DFT results

SrAgScTe3 (Pnma) by r2SCAN+rVV10 shifted to the HSE06 gap => refractive index at 589 nm for light polarized along a 3.49, refractive index along the b axis at 589 nm 3.51, c-axis refractive index at 589 nm 3.74
Mg14 O16 V1 Zn1 (Pmmm, no. 47) by r2SCAN+U shifted to the HSE06 gap => refractive index at 589 nm for light polarized along a 1.78, refractive index along the b axis at 589 nm 1.76, c-axis refractive index at 589 nm 1.77
Cs1 Nb2 Nd1 O7 (P4/mmm, no. 123) by r2SCAN shifted to the HSE06 gap => ordinary-ray index of refraction at a wavelength of 589 nm 2.07, c-axis refractive index at 589 nm 2.11
Br5 K1 U1 (C2/c, no. 15) by r2SCAN+U shifted to the HSE06 gap => refractive index at 589 nm at 10° to the c axis 1.74, refractive index along the b axis at 589 nm 1.80, n(589 nm) at 34° from the a axis 1.82
Ba3 Eu2 N6 Si2 (C2/c, no. 15) by r2SCAN shifted to the HSE06 gap => refractive index along the b axis at 589 nm 1.73, refractive index at 589 nm at 48° to the c axis 1.86, n(589 nm) at 36° from the a axis 2.03
Br4 F2 Tl2 V1 (I4/mmm, no. 139) by r2SCAN+U+rVV10 shifted to the HSE06 gap => ordinary-ray index of refraction at a wavelength of 589 nm 2.34, c-axis refractive index at 589 nm 2.20
C18H16Cl2N2O2 (P-1, no. 2) by r2SCAN+rVV10 shifted to the HSE06 gap => n(589 nm) at 40° from the b axis 1.66, n(589 nm) at 19° from the a axis 1.81, refractive index at 589 nm at 44° to the c axis 1.93
Bi5O7I (C2/m) by r2SCAN+rVV10 shifted to the HSE06 gap => n(589 nm) at 51° from the a axis 2.44, refractive index at 589 nm at 34° to the c axis 2.46, refractive index along the b axis at 589 nm 2.56
ordered LiTa0.5Nb0.5RuGe (P-4m2, no. 115) by r2SCAN shifted to the HSE06 gap => ordinary-ray index of refraction at a wavelength of 589 nm 6.47, c-axis refractive index at 589 nm 6.46
Ag1 Cl8 Co2 Rb3 (P-3m1, no. 164) by r2SCAN+U+rVV10 shifted to the HSE06 gap => ordinary-ray index of refraction at a wavelength of 589 nm 1.71, c-axis refractive index at 589 nm 1.74
hydrazinium pentazolate ((N2H5)(N5)) (P21/c, no. 14) by r2SCAN+rVV10 shifted to the HSE06 gap => refractive index along the b axis at 589 nm 1.60, n(589 nm) at 31° from the a axis 1.68, refractive index at 589 nm at 38° to the c axis 1.75
EuNpO3 (Pnma) by r2SCAN shifted to the HSE06 gap => refractive index at 589 nm for light polarized along a 2.89, refractive index along the b axis at 589 nm 2.83, c-axis refractive index at 589 nm 2.72
BiGaSe3 (Ama2) by r2SCAN shifted to the HSE06 gap + SOC => refractive index at 589 nm for light polarized along a 4.31, refractive index along the b axis at 589 nm 4.09, c-axis refractive index at 589 nm 3.93
Ag7VF12 (R-3) by r2SCAN shifted to the HSE06 gap => ordinary-ray index of refraction at a wavelength of 589 nm 1.24, c-axis refractive index at 589 nm 1.78
C9H11NOS (P-1) by r2SCAN+rVV10 shifted to the HSE06 gap => refractive index at 589 nm at 40° to the c axis 1.59, n(589 nm) at 27° from the b axis 1.73, n(589 nm) at 49° from the a axis 2.08
Ca1 Cu2 S4 Si1 (I-42m, no. 121) by r2SCAN shifted to the HSE06 gap => ordinary-ray index of refraction at a wavelength of 589 nm 2.55, c-axis refractive index at 589 nm 2.46